r²SCAN+rVV10 with HSE06 band edges run on P63/mcm Y5Si3(10-10) on Fd-3m La2Hf2O7(110) (remark: this method failed a lab check: a barrier's change between two metals on one substrate) finished: electron injection barrier = 1.57 eV, hole injection barrier = 4.33 eV
dielectric-dependent PBE0 run on amorphous Sc0.6Zr0.4O1.7 on GaN (remark: a learned potential made the glass) finished: calculated energy gap of the insulator = 5.635 eV